AlBN2 (Pmn21) (at 8 GPa) was studied in DFT-r2SCAN, where its lowest zone-centre optic mode frequency (negative when imaginary) equals 296.9 1/cm, its orientation-averaged phonon thermal conductivity at 300 K equals 90.36 W m-1 K-1 and its mean κ_lat of the monoisotopic crystal at T = 300 K equals 92.67 W m-1 K-1. PtTe2 (P-3m1) (-0.5% uniaxial strain along [11-20]) was studied in DFT-r2SCAN, where its lowest zone-centre optic mode frequency (negative when imaginary) equals 110.5 1/cm. Within PET-MAD-S 1.6 (machine-learned potential), AgCuZnSiSe4 (I-4) ((100)-plane biaxial strain: +0.5%) is found to have a lowest zone-centre optic mode frequency (negative when imaginary) of 46.89 1/cm. ordered Cd0.8Hg0.2Te (R3m) was studied in DFT-r2SCAN, where its lowest zone-centre optic mode frequency (negative when imaginary) equals 18.02 1/cm. ScAg2Ga2 intermetallic (I4/mmm) was studied in DFT-PBEsol, where its lowest zone-centre optic mode frequency (negative when imaginary) equals 88.63 1/cm. Within DFT-HSE06, BaAlIn2Ge (barium aluminum indium germanide) (Imm2) is found to have a lowest zone-centre optic mode frequency (negative when imaginary) of 44.73 1/cm. Within DFT (LDA), MgRuNiAl intermetallic (F-43m) is found to have a lowest zone-centre optic mode frequency (negative when imaginary) of 199.7 1/cm. ordered Cd0.5Zn0.5S0.75Se0.25 (R3m) was studied in DFT (LDA), where its lowest zone-centre optic mode frequency (negative when imaginary) equals 35.14 1/cm. K2RuO2F (P-3m1) was studied in DFT-PBEsol, where its lowest zone-centre optic mode frequency (negative when imaginary) equals 102.9 1/cm. MnFeSn2 (Fm-3m) was studied in DFT-PBEsol, where its lowest zone-centre optic mode frequency (negative when imaginary) equals 51.07 1/cm. Within DFT-PBEsol, ZrNbWPd intermetallic (Immm) is found to have a lowest zone-centre optic mode frequency (negative when imaginary) of 54.72 1/cm. Within DFT-r2SCAN, chalcopyrite-type ZnSnSb2 (+1.5% (110) biaxial strain, out-of-plane dimension fixed) is found to have a lowest zone-centre optic mode frequency (negative when imaginary) of 51.89 1/cm. Within DFT-PBEsol, Cd3BeSeTe3 (Pmm2) is found to have a lowest zone-centre optic mode frequency (negative when imaginary) of 36.04 1/cm. TiPdNiSn intermetallic (F-43m) was studied in DFT-r2SCAN, where its lowest zone-centre optic mode frequency (negative when imaginary) equals 88.92 1/cm. SrAu4In intermetallic (F-43m) was studied in PET-OMat-S (machine-learned potential), where its lowest zone-centre optic mode frequency (negative when imaginary) equals 26.18 1/cm. Within DFT-PBEsol, TaWRu4Ir2 intermetallic (C2/m) is found to have a lowest zone-centre optic mode frequency (negative when imaginary) of 75.43 1/cm, an electron-phonon coupling strength λ of 0.412 and a mean free path l_e of conduction electrons at 300 K of 7.899 nm. La3AlO (lanthanum aluminum oxide) (Pm-3m) was studied in optB88-vdW, where its lowest zone-centre optic mode frequency (negative when imaginary) equals 96.07 1/cm. A15 Nb3Au ((110)-plane biaxial strain: +0.5%) was studied in PET-MAD-S 1.6 (machine-learned potential), where its lowest zone-centre optic mode frequency (negative when imaginary) equals 44.02 1/cm. Ba2TaSnO6 (barium tantalum tin oxide) (P4/mmm) (+0.75% strain applied along the [110] axis) was studied in MACE-MPA-0 (machine-learned potential), where its lowest zone-centre optic mode frequency (negative when imaginary) equals -75.31 1/cm. ordered Hg0.25Zn0.75S0.25Te0.75 (R3m) was studied in DFT-PBEsol, where its lowest zone-centre optic mode frequency (negative when imaginary) equals 20.92 1/cm. BeCdSn2P4 (beryllium cadmium tin phosphide) (I-4) was studied in DFT-PBEsol, where its lowest zone-centre optic mode frequency (negative when imaginary) equals 76.07 1/cm. SrMgAgSn2 intermetallic (I-4m2) (+1.5% strain applied along the [001] axis) was studied in DFT-HSE06, where its lowest zone-centre optic mode frequency (negative when imaginary) equals 46.30 1/cm. CdCu4S4Se (R3m) was studied in DFT-PBEsol, where its lowest zone-centre optic mode frequency (negative when imaginary) equals 29.27 1/cm. Within DFT-r2SCAN, wurtzite BeS (P63mc) (at 1.5 GPa) is found to have a lowest zone-centre optic mode frequency (negative when imaginary) of 165.3 1/cm, an orientation-averaged phonon thermal conductivity at 300 K of 134.8 W m-1 K-1, a κ_L perpendicular to c at 300 K of 136.2 W m-1 K-1, a c-axis phonon thermal conductivity κ_ph at T = 300 K of 131.8 W m-1 K-1 and a mean κ_lat of the monoisotopic crystal at T = 300 K of 145.2 W m-1 K-1.